compound	symmetry	theory	result
rhombohedral Sr9Ni7O21	No. 167	r2SCAN+U	rms vibrational amplitude of strontium along a single axis at T = 0 K 0.039 Å; rms vibrational amplitude of nickel along a single axis at T = 0 K 0.038 Å; rms vibrational amplitude of oxygen along a single axis at T = 0 K 0.057 Å
NaMnSb	P4/nmm	DFT-r2SCAN	rms vibrational amplitude of sodium along a single axis at T = 0 K 0.076 Å; rms vibrational amplitude of manganese along a single axis at T = 0 K 0.049 Å; rms vibrational amplitude of antimony along a single axis at T = 0 K 0.040 Å
rhombohedral Sr2Ti7O16	No. 148	DFT-r2SCAN	rms vibrational amplitude of strontium along a single axis at T = 0 K 0.036 Å; rms vibrational amplitude of titanium along a single axis at T = 0 K 0.041 Å; rms vibrational amplitude of oxygen along a single axis at T = 0 K 0.054 Å
rhombohedral TlYTe2	No. 166	r2SCAN+rVV10	rms vibrational amplitude of thallium along a single axis at T = 0 K 0.045 Å; rms vibrational amplitude of yttrium along a single axis at T = 0 K 0.042 Å; rms vibrational amplitude of tellurium along a single axis at T = 0 K 0.040 Å